DFT results

| Crystal | Functional | Remark | Reaction threshold energy from thermochemistry at 0 K [eV] |
|---|---|---|---|
| gas-phase dissociative electron attachment e⁻ + AuMe(CO) → Au(CO)⁻ + CH3 | CCSD(T)//ωB97X-D3(BJ) | not checked against measurements | 1.66 |